DFT-r2SCAN run on an O vacancy in amorphous InGaZnO4 of low density (5.24 g/cm³), 168-atom sample no. 5, Fermi level at the conduction band minimum, against ½O2 (remark: a learned potential made the glass; not checked against measurements) finished: formation energy of the most favorable site in the 0 charge state = 2.78 eV